First-principles data

compound & symmetry & method & remark & result \\
\hline
Ca3Si8P14 & P21/c & r²SCAN shifted to the HSE06 gap & - & calculated onset energy in excess of the band gap E$_{g}$ 0.63 eV; absorption threshold for vertical transitions at α = 10 μm⁻¹ 2.59 eV; direct-transition absorption coefficient α(589 nm) 0.68 per μm; ideal solar cell efficiency for a 0.5 μm thick absorber with direct absorption only 13.4 % \\
Ba$_{6}$Bi$_{3}$Sb & P2$_{1}$/c & r²SCAN+rVV10 shifted to the HSE06 gap & - & calculated onset energy in excess of the band gap E$_{g}$ 0.15 eV; absorption threshold for vertical transitions at α = 10 μm⁻¹ 1.74 eV; direct-transition absorption coefficient α(589 nm) 28 per μm; ideal solar cell efficiency for a 0.5 μm thick absorber with direct absorption only 27.9 % \\
Ho$_{2}$K$_{2}$PaS$_{6}$ & C2/m & r²SCAN+rVV10 shifted to the HSE06 gap & 4f levels left out & calculated onset energy in excess of the band gap E$_{g}$ 0.04 eV; absorption threshold for vertical transitions at α = 10 μm⁻¹ 4.71 eV; direct-transition absorption coefficient α(589 nm) 4.7 per μm; ideal solar cell efficiency for a 0.5 μm thick absorber with direct absorption only 18.8 % \\
AgCoF$_{6}$Sr & P4$_{2}$nm & r²SCAN+U shifted to the HSE06 gap & - & calculated onset energy in excess of the band gap E$_{g}$ 0.01 eV; absorption threshold for vertical transitions at α = 10 μm⁻¹ 2.82 eV; direct-transition absorption coefficient α(589 nm) 0.00 per μm; ideal solar cell efficiency for a 0.5 μm thick absorber with direct absorption only 10.6 % \\
Li3Ni3FeO8 & P-1 & r²SCAN+U shifted to the HSE06 gap & - & calculated onset energy in excess of the band gap E$_{g}$ 0.68 eV; absorption threshold for vertical transitions at α = 10 μm⁻¹ 2.54 eV; direct-transition absorption coefficient α(589 nm) 0.00 per μm; ideal solar cell efficiency for a 0.5 μm thick absorber with direct absorption only 9.9 % \\
NaSnN & P63mc & r²SCAN+rVV10 shifted to the HSE06 gap & - & calculated onset energy in excess of the band gap E$_{g}$ 0.50 eV; absorption threshold for vertical transitions at α = 10 μm⁻¹ 2.83 eV; direct-transition absorption coefficient α(589 nm) 0.00 per μm; ideal solar cell efficiency for a 0.5 μm thick absorber with direct absorption only 11.8 % \\
Fr$_{2}$O$_{6}$Pb$_{3}$ & C2/m & r²SCAN shifted to the HSE06 gap & - & calculated onset energy in excess of the band gap E$_{g}$ 0.29 eV; absorption threshold for vertical transitions at α = 10 μm⁻¹ 2.16 eV; direct-transition absorption coefficient α(589 nm) 0.00 per μm; ideal solar cell efficiency for a 0.5 μm thick absorber with direct absorption only 14.0 % \\
SrRuOsO6 & P312 & r²SCAN shifted to the HSE06 gap & - & calculated onset energy in excess of the band gap E$_{g}$ 0.41 eV; absorption threshold for vertical transitions at α = 10 μm⁻¹ 1.83 eV; ideal solar cell efficiency for a 0.5 μm thick absorber with direct absorption only 22.8 % \\
AuBr$_{2}$Cl$_{2}$Tl & C2/c & r²SCAN+rVV10 shifted to the HSE06 gap & - & calculated onset energy in excess of the band gap E$_{g}$ 0.00 eV; absorption threshold for vertical transitions at α = 10 μm⁻¹ 2.41 eV; direct-transition absorption coefficient α(589 nm) 0.00 per μm; ideal solar cell efficiency for a 0.5 μm thick absorber with direct absorption only 14.9 % \\
Bi$_{3}$Li$_{3}$Mg$_{5}$Pb & R3m & r²SCAN+rVV10 shifted to the HSE06 gap & - & calculated onset energy in excess of the band gap E$_{g}$ 0.37 eV; absorption threshold for vertical transitions at α = 10 μm⁻¹ 1.89 eV; direct-transition absorption coefficient α(589 nm) 28 per μm; ideal solar cell efficiency for a 0.5 μm thick absorber with direct absorption only 17.2 % \\
C$_{20}$H$_{26}$Cl$_{6}$N$_{6}$O$_{4}$Pu & P$\bar{1}$ & r²SCAN+rVV10 shifted to the HSE06 gap & - & calculated onset energy in excess of the band gap E$_{g}$ 1.15 eV; absorption threshold for vertical transitions at α = 10 μm⁻¹ 4.56 eV; direct-transition absorption coefficient α(589 nm) 0.00 per μm; ideal solar cell efficiency for a 0.5 μm thick absorber with direct absorption only 0.2 % \\
Na$_{2}$Pb$_{3}$Te$_{6}$U & C2/m & r²SCAN+rVV10 shifted to the HSE06 gap & - & calculated onset energy in excess of the band gap E$_{g}$ 0.22 eV; absorption threshold for vertical transitions at α = 10 μm⁻¹ 2.38 eV; direct-transition absorption coefficient α(589 nm) 5.4 per μm; ideal solar cell efficiency for a 0.5 μm thick absorber with direct absorption only 25.3 % \\
AuIK$_{2}$ & P2$_{1}$/m & r²SCAN+rVV10 shifted to the HSE06 gap & - & calculated onset energy in excess of the band gap E$_{g}$ 0.29 eV; absorption threshold for vertical transitions at α = 10 μm⁻¹ 1.96 eV; ideal solar cell efficiency for a 0.5 μm thick absorber with direct absorption only 21.9 % \\
C$_{8}$H$_{10}$Cu$_{2}$I$_{3}$NO$_{2}$ & P$\bar{1}$ & r²SCAN+rVV10 shifted to the HSE06 gap & - & calculated onset energy in excess of the band gap E$_{g}$ 0.15 eV; absorption threshold for vertical transitions at α = 10 μm⁻¹ 4.58 eV; direct-transition absorption coefficient α(589 nm) 7.9 per μm; ideal solar cell efficiency for a 0.5 μm thick absorber with direct absorption only 23.4 % \\
BiLaRb$_{2}$Se$_{4}$ & P2/m & r²SCAN shifted to the HSE06 gap + spin-orbit coupling & - & calculated onset energy in excess of the band gap E$_{g}$ 0.17 eV; absorption threshold for vertical transitions at α = 10 μm⁻¹ 2.45 eV; direct-transition absorption coefficient α(589 nm) 1.1 per μm; ideal solar cell efficiency for a 0.5 μm thick absorber with direct absorption only 18.8 % \\
Ac$_{2}$MnNpO$_{8}$ & P$\bar{1}$ & r²SCAN shifted to the HSE06 gap & - & calculated onset energy in excess of the band gap E$_{g}$ 0.04 eV; absorption threshold for vertical transitions at α = 10 μm⁻¹ 3.43 eV; direct-transition absorption coefficient α(589 nm) 0.00 per μm; ideal solar cell efficiency for a 0.5 μm thick absorber with direct absorption only 10.1 % \\
CrMoO$_{4}$ & I4$_{1}$md & r²SCAN+U shifted to the HSE06 gap & - & calculated onset energy in excess of the band gap E$_{g}$ 0.26 eV; absorption threshold for vertical transitions at α = 10 μm⁻¹ 1.99 eV; direct-transition absorption coefficient α(589 nm) 11 per μm; ideal solar cell efficiency for a 0.5 μm thick absorber with direct absorption only 21.3 % \\
Ba$_{2}$Se$_{2}$SiTe$_{2}$ & P2$_{1}$/m & r²SCAN+rVV10 shifted to the HSE06 gap & - & calculated onset energy in excess of the band gap E$_{g}$ 0.48 eV; absorption threshold for vertical transitions at α = 10 μm⁻¹ 3.15 eV; direct-transition absorption coefficient α(589 nm) 0.00 per μm; ideal solar cell efficiency for a 0.5 μm thick absorber with direct absorption only 7.2 % \\
N$_{3}$PTh$_{3}$ & R$\bar{3}$ & r²SCAN shifted to the HSE06 gap & - & calculated onset energy in excess of the band gap E$_{g}$ 0.14 eV; absorption threshold for vertical transitions at α = 10 μm⁻¹ 2.71 eV; direct-transition absorption coefficient α(589 nm) 7.5 per μm; ideal solar cell efficiency for a 0.5 μm thick absorber with direct absorption only 26.1 % \\
Ba$_{2}$NaNi$_{3}$O$_{6}$ & C2/m & r²SCAN+U shifted to the HSE06 gap & - & calculated onset energy in excess of the band gap E$_{g}$ 0.04 eV; absorption threshold for vertical transitions at α = 10 μm⁻¹ 2.02 eV; direct-transition absorption coefficient α(589 nm) 14 per μm; ideal solar cell efficiency for a 0.5 μm thick absorber with direct absorption only 22.6 % \\
Br$_{3}$CsCu & C222$_{1}$ & r²SCAN+rVV10 shifted to the HSE06 gap & - & calculated onset energy in excess of the band gap E$_{g}$ 0.03 eV; absorption threshold for vertical transitions at α = 10 μm⁻¹ 1.93 eV; direct-transition absorption coefficient α(589 nm) 38 per μm; ideal solar cell efficiency for a 0.5 μm thick absorber with direct absorption only 26.1 % \\
AsBaS$_{2}$ & P2$_{1}$/c & r²SCAN+rVV10 shifted to the HSE06 gap & - & calculated onset energy in excess of the band gap E$_{g}$ 0.10 eV; absorption threshold for vertical transitions at α = 10 μm⁻¹ 2.61 eV; direct-transition absorption coefficient α(589 nm) 1.3 per μm; ideal solar cell efficiency for a 0.5 μm thick absorber with direct absorption only 19.4 % \\
BaO$_{3}$PdSr & Imm2 & r²SCAN shifted to the HSE06 gap & - & calculated onset energy in excess of the band gap E$_{g}$ 0.63 eV; absorption threshold for vertical transitions at α = 10 μm⁻¹ 3.53 eV; direct-transition absorption coefficient α(589 nm) 0.00 per μm; ideal solar cell efficiency for a 0.5 μm thick absorber with direct absorption only 7.4 % \\
ordered SnSe$_{1.5}$S$_{0.5}$ & P$\bar{1}$ & r²SCAN+rVV10 shifted to the HSE06 gap & - & calculated onset energy in excess of the band gap E$_{g}$ 0.66 eV; absorption threshold for vertical transitions at α = 10 μm⁻¹ 2.84 eV; direct-transition absorption coefficient α(589 nm) 2.1 per μm; ideal solar cell efficiency for a 0.5 μm thick absorber with direct absorption only 17.4 % \\